GaPt2PdSc4 [R-3m] | PBEsol+DMFT | largest long-lived d-shell local moment in the paramagnetic state: 0.017 μ_B | maximum instantaneous local moment of a d shell: 0.738 μ_B | quasiparticle mass renormalisation: 1.002
AlCo2Mn [P42/mmc] | PBEsol+DMFT | largest long-lived d-shell local moment in the paramagnetic state: 3.297 μ_B | maximum instantaneous local moment of a d shell: 3.511 μ_B